Computed values

SOGGA11 run on Ni2 Rh1 Ti1 (space group P4/mmm) finished: mean atomic volume = 13.2 Å³/atom
r2SCAN+D4 run on Bi2O3 (space group R-3c) finished: wavenumber of the lowest-lying optical phonon at the Brillouin zone centre (negative if imaginary) = 76.99 cm-1, average high-frequency dielectric constant = 6.399, orientationally averaged refractive index in the long-wavelength limit = 2.530, signed birefringence (nε − nω) = -0.004 [lab value: Bi2O3 (P21/c): refractive index 2.48 (at 580 nm)]
DFT-HSE06 run on Cu2 Ga1 In1 S4 (space group I4̄2m) finished: E_f = -0.69 eV/atom
GW (G0W0 from PBE) run on Hf1 O8 Ti1 Zr2 (space group Pm), +3% equibiaxial strain in (001), other strain components zero finished: calculated Eg^dir = 5.541 eV
DFT-r2SCAN run on ordered HgS₀.₂₅Te₀.₇₅ (space group P3m1) finished: D_calc = 7.631 g/cm3, average nearest-neighbor distance = 2.741 angstrom, lattice constant a = 4.536 angstrom, c-axis lattice parameter = 14.86 angstrom, mean Hg-site bond distance (CN = 4) = 2.784 angstrom
PET-OMAD-S (machine-learned potential) run on ordered AlP₀.₆As₀.₄ (space group I4̄m2) finished: stiffness matrix element C44 = 51.72 GPa, VRH Poisson's ratio = 0.282, Vickers hardness HV from an empirical formula = 5.963 GPa, longitudinal wave speed cL in a polycrystal = 6.657 km/s, transverse acoustic velocity vT in polycrystalline form = 3.670 km/s, elastic Debye temperature θD = 438.6 K
DFT-PBEsol run on ZrNbAs (space group I4/mmm), -1.6% biaxial strain in the (001) plane (remark: without LO-TO splitting) finished: highest phonon wavenumber at q = 0 (without LO–TO splitting) = 294 cm-1
DFT-PBEsol run on As1 Ga6 P2 Sb3 (space group C2/m) finished: compression modulus = 73 GPa
PBEsol+SOC run on Co4 Ni1 (space group I4/m) finished: total magnetic moment per atom = 1.42 μB per atom
MACE-MPA-0 (machine-learned potential) run on Al2 Co1 Ir1 (space group Fm3̄m) finished: E_f = -0.78 eV/atom
DFT-r2SCAN run on Cd2 Mg1 O6 W1 (space group R3) (remark: without LO-TO splitting) finished: highest phonon wavenumber at q = 0 (without LO–TO splitting) = 818 cm-1
r2SCAN+D3(BJ) run on antiferroelectric potassium cyanide, +2.25% shear deformation between [001] and [100] finished: static relative permittivity = 4.2 [lab value: unstrained KCN (Fm-3m): static permittivity 6.15 (298 K, at 2 MHz)]
DFT-HSE06 run on Mg2YAs2 (space group P-3m1) finished: mean atomic volume = 22.2 Å³/atom
r2SCAN+D3(BJ) run on γ-InSe (space group R3m), +2.4% biaxial strain in the (0001) plane finished: calculated Eg^dir = 0.357 eV [lab value: unstrained InSe (rhombohedral, R3m): smallest direct gap 1.35 eV]
DFT-PBEsol run on B3 Ga1 P4 (space group Cm) (remark: doubtful) finished: average high-frequency dielectric constant = 10.29, orientationally averaged refractive index in the long-wavelength limit = 3.208
PET-MAD-S 1.6 (machine-learned potential) run on ordered Mg₀.₂₅Zn₀.₇₅O (space group Cmmm), -1.2% [100] uniaxial strain finished: mean atomic volume = 9.6 Å³/atom
DFT-r2SCAN run on Al3 As2 Ga1 P1 Sb1 (space group Pm), -0.5% biaxial strain parallel to (001) finished: mean atomic volume = 23.6 Å³/atom
PET-OMAD-S (machine-learned potential) run on LuAsO4 (space group I41/amd) finished: stiffness matrix element C44 = 46.14 GPa, frequency of the highest optical mode at Γ in the computed cell = 830.9 cm-1, VRH Poisson's ratio = 0.298, longitudinal wave speed cL in a polycrystal = 5.371 km/s, transverse acoustic velocity vT in polycrystalline form = 2.883 km/s, elastic Debye temperature θD = 407.0 K
LDA (VWN) run on HfPd (space group P21/m) finished: electronic DOS in a window of about ±0.2 eV centered on the Fermi energy = 0.656 states/eV per atom, Fermi-surface average of vF = 2.990 10⁵ m/s
SOGGA run on Ba2 Br3 I1 O8 (space group C2) (remark: doubtful: it includes the strain energy of another functional's geometry) finished: E_mix (ref. BaO₄Br₂ and BaO₄I₂, both Ccce) = 1.251 meV per atom
DFT-r2SCAN run on Al1 Mo1 V4 (space group P4/mmm) finished: E_f = -0.14 eV/atom
rVV10 run on Al1 Bi3 Se6 (space group R3m) finished: calculated Eg^dir = 0.431 eV
SCAN run on Ag2 Ge1 P1 Sr1 (space group I4mm) finished: calculated energy band gap = 0.00 eV
DFT-PBEsol run on MgZn2SSe2 (space group I-4m2) finished: hole effective mass (harmonic mean over directions) = 0.348 m₀, G_VRH = 22.93 GPa, VRH-averaged elastic modulus E = 61.33 GPa, stiffness matrix element C11 = 103.7 GPa, stiffness matrix element C12 = 30.68 GPa